First-principles data

* amorphous In-Zn oxide (In:Zn = 2:1), In atom (bonded to 4 O at 2.03 to 2.10 Å), defect-free, quenched sample 6: LAK on r²SCAN geometries (remark: such values missed their lab check, which had only other elements; a learned potential made the glass) quadrupole coupling constant C_Q of ¹¹⁵In 153 MHz